[HSE06] La2CoSn (space group R3m), +1.6% biaxial strain in the (11-20) plane: calculated E_gap = 0.0 eV
[LDA] Ge₂HgNiY (space group I-4m2), (001) plane strained biaxially by +2.25%: calculated E_gap = 0.0 eV
[HLE16] CaSe₂Sn (space group P4/mmm): calculated E_gap = 0.5 eV
[HSE06] AlInScSn (space group P-1): calculated E_gap = 0.0 eV
[PBEsol] AgTiZn₂ (space group Fm-3m): calculated E_gap = 0.0 eV
[HSE06] AgAuCa (space group Imm2): calculated E_gap = 0.0 eV
[r2SCAN] ordered ZnSe₀.₈Te₀.₂ (space group I-4m2), (100) plane strained biaxially by -1%: calculated E_gap = 1.6 eV
[HSE06] Br₂IIn (space group C2/m): calculated E_gap = 2.1 eV
[HSE06] CaO₃Pd (space group P6₃22): calculated E_gap = 3.4 eV
[HSE12s] GeRuTa (space group P-6m2): calculated E_gap = 0.0 eV
[HSE06] AgZn (space group P4/nmm): calculated E_gap = 0.0 eV; vs measured: AgZn (phase not stated): band gap 0 eV (metallic, no gap)
[B1WC] ordered Mg₀.₅Cd₀.₅S (space group R3m), +0.5% uniaxial deformation along [0001]: calculated E_gap = 2.8 eV
[HISS] ordered Al₀.₇₅Ga₀.₂₅P₀.₅As₀.₅ (space group Amm2), +1.6% uniaxial deformation along [100]: calculated E_gap = 2.2 eV
[vdW-DF-cx] HgGaI (space group P3m1): calculated E_gap = 0.0 eV
[HSE06] Tl2HgSiSe4 (space group I-42m), at 2 GPa: calculated E_gap = 1.3 eV
[HSE06] CoPSe (space group Pmn21) (remark: doubtful): calculated E_gap = 0.7 eV
[HSE06] TiNb2Si6 (space group C222): calculated E_gap = 0.0 eV
[HSE06] Ag₂MgSnTe₄ (space group I-42m): calculated E_gap = 0.8 eV
[HSE06] BiO₈Sb₃ (space group C2): calculated E_gap = 3.8 eV
[LDA] AsCuSSi (space group R3m) (remark: doubtful: the gap is so narrow that the bands may be crossed or inverted): calculated E_gap = 0.1 eV
[evGW0@r2SCAN] CrVO4-type indium orthovanadate, applied [010]–[001] shear of +0.75%: calculated E_gap = 6.0 eV
[HSE06] Mg2ZrCu (space group I4/mmm): calculated E_gap = 0.0 eV
[rev-vdW-DF2] ordered Mg₀.₅Zn₀.₂₅Cd₀.₂₅Te (space group Pm): calculated E_gap = 1.4 eV
[r2SCAN] alpha-rhombohedral elemental boron, P = 2.5 GPa: calculated E_gap = 1.6 eV; vs measured: B (β, R-3m) at ambient pressure: band gap 1.5 eV (300 K)
[PBEsol+DMFT] RhSiSr (space group P4/nmm): calculated E_gap = 0.0 eV
[r2SCAN] Ga₂O₃S₃Si₂ (space group P1), using the Al₂Si₂S₃O₃ cell parameters: calculated E_gap = 2.2 eV
[HSE06] Ag6In (space group C2/m): calculated E_gap = 0.0 eV
[PBEsol] ClSbSr₄Te₂ (space group I4/mmm), (100) plane strained biaxially by +1.2%: calculated E_gap = 1.0 eV
[LC-ωPBE] Zn2SiO4 (space group Cmc21): calculated E_gap = 9.9 eV; vs measured: Zn2SiO4 (willemite, R-3): band gap 5.4 eV
[HSE06] SnSi3 (space group R3m), +1.6% biaxial strain in the (0001) plane: calculated E_gap = 0.8 eV
[HSE06] FKO₄SZn (space group C2/c): calculated E_gap = 6.1 eV
[LDA] Cs₄CuKO₂Te (space group P4/mmm): calculated E_gap = 0.6 eV